## SmIrIn [P-62m, no. 189], (11-21) surface plane
the study of adsorption in BEEF-vdW (on RPBE's structures) results
standard deviation of the carbon adsorption energy over the BEEF-vdW ensemble: 0.40 eV

## Ho2Ge2O7 [C2/m, no. 12]
r2SCAN results
modulus of rigidity (G): 52 GPa
E: 139 GPa

## TlCu16Al15Te16S16 [P1]
B3LYP results
ΔEf: -0.78 eV/atom

## NiAl2O [I-4m2, no. 119]
r2SCAN results
ΔEf: -1.46 eV/atom

## La2TeO6 [P212121, no. 19]
PBEsol results
net spin moment: 0.00 μB/atom

## Zr4N5 [I4, no. 79]
r2SCAN results
density: 6.11 g/cc
energy relative to competing phases: 80 meV per atom
cohesive energy Ec: 6.95 eV/atom
D(EF): 0.21 per eV per atom

## RbSc13Ti6S32 [P2/m, no. 10]
r2SCAN+rVV10 results
calculated Eg: 0.57 eV

## beta-Ta2N
r2SCAN results
density: 15.67 g/cc
energy relative to competing phases: -108 meV per atom
cohesive energy Ec: 7.94 eV/atom
D(EF): 0.29 per eV per atom
experiment: Ta2N (P63/mmc): cohesive energy = 7.98 eV per atom (atomization enthalpy at 298 K, thermochemical cycle); Ta2N (phase not stated): density = 15.42 g/cm³ (300 K)